Simulation summary

Formula; Case; Functional; Energy of the highest occupied state referenced to the atom-side vacuum level [eV]; LUMO energy relative to the vacuum level on the atom's side [eV]
one V atom on free-standing monolayer h-BN with a single B vacancy whose 3 rim atoms are replaced by O; where it lands, in a periodic sheet of 71 atoms; r2SCAN+rVV10; -2.54; -1.87